* OH-terminated amorphous Ta2O5 (4.7 OH/nm²), reaction O-H* + O-AlCl2* → (O)2AlCl* + HCl (later ligand exchange; following O-H* + AlCl3 → O-AlCl2* + HCl; the grafted Al is bonded to one O and two OH of the surface), periodic surface cell, 1.27 nm²: transition-state theory on ωB97M-V//r2SCAN+rVV10 (remark: r2SCAN+rVV10 missed its lab check on barriers; one patch of a glass that a learned potential made; the products lie above the transition state) log10 of the rate constant in s⁻¹ at 100 °C -1.3, log10 of the rate constant in s⁻¹ at 200 °C 1.7, log10 of the rate constant in s⁻¹ at 300 °C 3.7, log10 of the rate constant in s⁻¹ at 400 °C 5.1
* AlN, gallium-scandium pair (Ga_Al–Sc_Al), charge 0, atom: N with 2 Al at 1.87 Å, 1 Ga at 1.93 Å and 1 Sc at 2.07 Å, 1.9 Å from the defect: r2SCAN ΔSCF (remark: such values missed their lab check) N 1s binding energy shift with respect to the pristine bulk -0.21 eV, initial-state contribution to the N 1s core-level shift relative to the perfect crystal 0.06 eV, final-state contribution to the N 1s core-level shift relative to the perfect crystal -0.27 eV
* perovskite SrZrO3 with 2 Ga for Zr and 1 O vacancy in 8 formula units, lowest arrangement found, stress-free, space group Amm2, pseudocubic axes a ≤ b ≤ c: r2SCAN+rVV10 (remark: not checked against measurements; the cell is polar, so this may be a frozen ferroelectric's response; includes local shifts around the defects) ionic polarization calculated from formal charges 1.0 μC cm⁻²
* 4H-SiC (space group P63mc), vanadium (V, which isn't a vacancy) on Si's site, 4H polytype, charge 0, spin 1/2, on the quasi-cubic site of Si, about Cs symmetry, nucleus: Si with 4 C at 1.87 to 1.89 Å, 3.09 Å from the atom with the most spin, mean of 2 alike, the higher in isotropic coupling's size of 2 such: PBEsol on HSE06 geometries (remark: a mean over unlike nuclei or directions; not a gapped ground state in this method; the isotropic part lacks core polarization) isotropic HFCC of ²⁹Si -27.6 MHz, ²⁹Si dipolar hyperfine coupling T (A∥ = a_iso + 2T) -1.35 MHz
* clean α-Al2O3(1-102) surface, ordered monolayer of the phosphonic acid C10H6F17O3P (R-PO(OH)2 → RPO3H* + H*, R = 1H,1H,2H,2H-perfluorodecyl, H* on a surface anion), Γ = 2.05 molecules nm⁻², 1/cell: BEEF-vdW on rev-vdW-DF2 geometries (remark: this kind of calculation missed its lab check; such changes were mostly too negative) work function change upon coating (vacuum level shift, no band bending) 0.66 eV
* silicon dangling bond with C_2O back-bonds near the interface of a SiO2 layer on 3C-SiC(001), 0.8 Å into the 3C-SiC from interface 1, total charge 0, reaction: Si• + H2O → Si-OH + H: r2SCAN+rVV10 (remark: one path at one site in one model; the bonds that change differ from those named; a higher saddle may be missing; more than one step, with one saddle converged; not checked against measurements) ΔE‡ (forward) 2.33 eV
* an intermediate of the gas-phase reaction Ru(C2H5)Cp(CO)2 + Si(O)(OSiH3)2 → Ru(OSi(OSiH3)2(CH2CH3))Cp(CO)2, singlet, in which the incoming O or N is bound to a CO's carbon; second reactant: a molecular model of a silanone, which is an Si=O; surface modeled: silica: ωB97M-V//ωB97X-D3(BJ) (remark: not checked against measurements) H − H(separated reactants) at 298 K -124.7 kJ mol⁻¹
* deposition of TiSi(s) from Ti(C6H6)2(g) and 1/3 Si3H8(g), releasing 2 C6H6(g) and 4/3 H2(g): CCSD(T) with measured sublimation enthalpies and rev-vdW-DF2's formation energy of the solid ΔrH(298 K) -1.72 eV
* non-crystalline Ga-Zn oxide of metal composition Ga:Zn = 5:1, Ga atom (bonded to 4 O; 2.86 Å from the defect) at interstitial H (charge -1; as H on metal; nearest metals Ga at 1.5 Å, Ga at 2.5 Å, Ga at 2.8 Å, Ga at 2.9 Å and Ga at 2.9 Å): HSE06 on r2SCAN geometries (remark: such values missed their lab check; a learned potential made the glass; usually not the lowest form at this charge; includes a lasting rearrangement of the glass) C_Q (e²qQ/h) of ⁷¹Ga 12.4 MHz
* non-crystalline Ga-Zn oxide of metal composition Ga:Zn = 1:1, Ga atom (bonded to 4 O; 3.78 Å from the defect) at interstitial H (charge -1; as a hydroxyl; nearest metals Zn at 2.4 Å, Ga at 2.4 Å, Zn at 2.4 Å, Zn at 2.6 Å and Ga at 3.2 Å): HSE06 on r2SCAN geometries (remark: such values missed their lab check; a learned potential made the glass; metals trap two of the electrons; includes a lasting rearrangement of the glass) C_Q (e²qQ/h) of ⁷¹Ga -14.6 MHz
* O2 as a molecular interstitial in an amorphous oxide with cation composition In:Ga = 1:5, at the edge of a void, where it stays an S = 1 O2 molecule at net charge 0, neither O attached to a metal, electron chemical potential at the CBM, O2 gas reservoir: r2SCAN meta-GGA (remark: a learned potential made the glass; not checked against measurements, and a related check on crystals missed; without dispersion; one site in one model) formation energy at charge 0 0.18 eV, formation energy at charge -1 -0.77 eV, formation energy at charge -2 -1.27 eV
* C(100)-(2×1):F diamond, singly F-terminated dimer atoms, etch step H(g) → H (on its neighbour C), with the surface's C-C parted (the first reaction of H• near the C-C back bond of (*C)2(*CF)CF), 1.01 nm^2 surface supercell: r2SCAN+rVV10 zero-point correction to the activation barrier from the adsorbed state 0.09 eV, difference in zero-point vibrational energy between the transition state and the separated reactants 0.11 eV, ZPE contribution to the adsorption energy of the unreacted adsorbed state 0.02 eV, ΔE_ZPE for the reaction, from isolated reactants to product 0.30 eV
* beta-Si3N4 (space group P63/m), B on Si's site, neutral, 1 unpaired electron: HSE06 hybrid DFT smallest eigenvalue of the on-site force-constant matrix of B 11.8 eV/Å², on-site force constant of B along the intermediate principal axis 25.2 eV/Å², on-site force constant of B along the stiffest direction 25.9 eV/Å²
* amorphous phase of In-Ga-Zn-O with 10:1:1 cation stoichiometry, In atom (neighbours O at 2.03, 2.07, 2.10 and 2.15 Å; nearest metal In at 3.21 Å; 2.39 Å from the defect) at an O vacancy holding one H (charge 0; as H on metal; the missing O was bonded to 2 In and 1 Ga; nearest metals In at 2.1 Å, Ga at 2.2 Å, In at 2.4 Å, Zn at 3.8 Å and In at 3.9 Å): HSE06 on r2SCAN geometries (remark: not checked against measurements; a learned potential made the glass; it may ionize in a larger cell; this method's Ga and In couplings were 30 to 70% too small in two measured radicals; the isotropic part lacks core polarization; this form is never the stable one in HSE06) ¹¹⁵In isotropic hyperfine coupling constant 214 MHz, smallest-magnitude eigenvalue of the In-115 hyperfine matrix 196 MHz, middle eigenvalue of the In-115 hyperfine matrix (ordered by magnitude) 199 MHz, principal ¹¹⁵In hyperfine coupling constant of greatest magnitude 249 MHz
* monoclinic HfO2(001) on amorphous SiO2, Hf atom (bonded to 6 O at 2.10 to 2.60 Å and 1 Hf at 3.56 Å; 1.8 Å from the defect's centre; 6.4 Å into the monoclinic HfO2 from the other interface) at an O vacancy (charge -2; 5.9 Å into the monoclinic HfO2 from the interface) in a stack: HSE06 ΔSCF (remark: atoms' shifts narrowly missed their lab check; one small model of the interface; the frozen core made Hf's shifts 21% too large in test molecules) Hf 4f XPS chemical shift from the mean line inside the monoclinic HfO2 layer of the defect-free stack -2.11 eV
* reaction SiH3N(CH3)2* → SiH2N(CH3)2* + H* on Si-terminated CoSi2(111) precovered with 3.4 acac per nm², 1.49 nm² cell, acac: acetylacetonate: rev-vdW-DF2 (remark: this method missed its lab check on clean surfaces' barriers; the layer has a lower arrangement that the search missed; the surface itself rearranges; counts from the reactant's rearranged layer; the top may be too high, as its layer is in a higher form than the reactant's; the clean surface was searched harder than the layer; it binds differently on the clean surface; the clean surface's cell may differ in width; the clean surface's value is doubtful) transition-state energy relative to that on the clean surface, both referenced to the gas phase 1.38 eV
* reaction NiCp(NO)* → Ni(NO)* + (Cp)* on Ni/Si-terminated NiSi(111) precovered with 7.8 Ni per nm², cell cross-section 1.16 nm^2: RPBE//rev-vdW-DF2 (remark: it binds differently on the clean surface) transition-state energy relative to that on the clean surface, both referenced to the gas phase -1.42 eV
* the reaction Ta(CH3)3Cl2* → Ta(CH3)2Cl2* + CH3* on Si-terminated TaSi2(10-12) precovered with 7.9 Cl per nm², 1.53 nm² cell: harmonic transition-state theory on RPBE//rev-vdW-DF2 (remark: the surface itself rearranges; counts from the reactant's rearranged layer; the top may be too high, as its layer is in a higher form than the reactant's; may include a further rebuilding of the surface; DFT didn't follow the whole path; may be too fast, as any rise to the separated fragments isn't counted) log10 γ (reaction probability per gas-phase collision with the surface, no blocking by the layer, 300 °C) -22.0
* zircon-type ZrSiO4, fluorine-hydrogen pair (F_O–H_i), charge -1, spin 1/2, about C1 symmetry, nucleus: O with 1 Si at 1.61 Å and 2 Zr at 2.19 Å, 2.19 Å from the atom with the most spin, the higher in isotropic coupling's size of 2 such: DD-PBE0 on HSE06 geometries (remark: the sign means little, as η is near 1) CQ(¹⁷O) 2.80 MHz
* anatase (TiO2), chromium-for-titanium substitution (Cr_Ti), charge +1, spin 1/2, about Cs symmetry, nucleus: O with 1 Cr at 1.63 Å and 2 Ti at 2.24 to 2.35 Å, 1.63 Å from the atom with the most spin: r2SCAN on HSE06 geometries CQ(¹⁷O) 1.92 MHz, Voronoi atomic spin population ρ -0.142 electrons
* non-crystalline In-Zn oxide of metal composition In:Zn = 1:5, O atom (bonded to 1 In and 3 Zn; 3.68 Å from the defect) at an O vacancy (charge 0; the missing O was bonded to 4 Zn; nearest metals Zn at 1.7 Å, Zn at 1.8 Å, Zn at 1.9 Å, Zn at 2.1 Å and Zn at 3.2 Å): HSE06 on r2SCAN geometries (remark: such values missed their lab check; a learned potential made the glass; it may ionize in a larger cell) electric quadrupole coupling constant C_Q of the O-17 nucleus 3.29 MHz
* CuAu-I ordered GaInAs2 (space group P-4m2, tetragonal), gold-for-gallium substitution (Au_Ga), total magnetic moment 0 μB for q = 0 and 1 μB for q = -1: HSE06 hybrid DFT (remark: the spin is unsure) (0/-1) CTL above the VBM 0.31 eV, (0/-1) CTL below the CBM 0.32 eV
* rhombohedral perovskite AlLaO3, antimony-for-aluminum substitution (Sb_Al), total magnetic moment 0 μB for q = +2 and 1 μB for q = +1: DD-r2SCAN (remark: one charge is never the lowest (negative U); such values missed their lab check) E_abs for electron photoemission to the conduction band from q = +1 (vertical) 2.37 eV, vertical photoluminescence energy for hole capture at charge +1 3.88 eV
* La-doped tetragonal HfO2 (P42/nmc, 12.5% cation substitution, 3.12% of O sites vacant for charge compensation) with dopants sequentially filling adjacent cation planes perpendicular to the b axis of the polar phase, unstrained Hf28La4O62 supercell: r2SCAN+rVV10 (remark: this method missed its lab check; the tetragonal cell is distorted, and is tetragonal only on average) ΔE vs. Pca2_1 -11.4 meV per formula unit
* SiHMe3 adsorbed on hydroxylated wurtzite ZnO(10-10), with 3.0 terminal OH, 3.0 bridging OH and 3.0 H2O per nm², non-dissociative adsorption, θ = 0.75 nm⁻²: r2SCAN+rVV10 (remark: not checked against measurements) adsorption energy E_ads (negative = exothermic) -0.52 eV
* elementary step H2O* → OH* + H* on Rh(211) precovered with 1.7 cyclopentadienyl groups per nm², cell cross-section 1.78 nm^2: rev-vdW-DF2 (remark: this method missed its lab check on clean surfaces' barriers; the search may have missed a lower arrangement of the layer; the clean surface's cell may differ in width) transition-state energy relative to that on the clean surface, both referenced to the gas phase 0.08 eV
* monoclinic HfO2(010) between TiN(001) electrodes, added Al atom (bonded to 1 O at 1.84 Å and 4 N at 2.03 to 2.12 Å; 0.4 Å outside the electrode's outer plane) at Al on Ti's site (0.4 Å outside the electrode's outer plane) in a stack: r2SCAN ΔSCF (remark: atoms' shifts narrowly missed their lab check; one small model of the interface; the stack has a lower, rebuilt form; the oxide's binding energies are probably too high) Al 2p CEBE (zero at EF, scale calibrated to one measured line) 74.74 eV
* additional O atom in a-Ni55W45, in one cell, at the highest saddle of the easiest endless path, with nearby atoms W 1.99, W 2.00, W 2.03, Ni 2.28, W 2.39 Å away, without zero-point energy: PBEsol on rescaled r2SCAN geometries (remark: not checked against measurements; for H in metallic glasses such barriers are mostly above the measured ones; a learned potential made the glass) activation energy for permeation per atom relative to triplet O2 gas -0.62 eV, diffusion energy barrier 1.78 eV
* aqueous-phase deprotonation [Hf(HPO4)(H2O)6]²⁺ → [Hf(HPO4)(OH)(H2O)4]⁺ + H⁺ + H2O, ligand, in any protonation state: phosphate: ωB97M-V/C-PCM//B3LYP-D4 with no outer waters and a literature proton hydration energy (remark: the same calculation in ωB97M-V/SMD missed its lab check) pKa (25 °C) -11.0
* SnS-structured monolayer SiS, whole-cell coherent switching, frozen lattice: r2SCAN meta-GGA (remark: not checked against measurements; the gap closes away from the polar form, so it's sensitive to the k-mesh) polarisation switching barrier 991.65 meV per 4-atom cell
* polar o-HfO2 co-doped on the cation sublattice with Sr (6.25%) and Ta (12.5%), stress-free, single Hf26Ta4Sr2O64 special quasirandom structure, collective polarization reversal through the nonpolar tetragonal intermediate: DFT-LDA (remark: the same calculation in r2SCAN+rVV10 missed its lab check; real films switch at far lower fields) intrinsic coercive field from the maximum slope of the switching path, forward 11.6 MV/cm, theoretical intrinsic coercivity from the steepest slope of the polarization-reversal path, backward 16.0 MV/cm
* subsurface interstitial N under the Mo/Si-terminated tetragonal MoSi2(110) surface, the most weakly bound atom of an adsorbed layer of 5.6 N atoms/nm² (3 per cell), with the others left on the surface, most stable site up to 2.15 Å deep: rev-vdW-DF2 (remark: metastable, as a structure with another adatom moved lies lower) z(N) − z(top atoms of clean surface) -0.08 Å, shortest N–Si distance 1.79 Å, shortest N–Mo distance 2.18 Å, distance from N to its nearest N neighbor in the adlayer 2.61 Å, N Bader charge -1.89 e